Computed values

Q: What does PBE0 give for BaAg7Au8F32 [I422]?
A: The net magnetic moment μ is 0.02 μB/atom.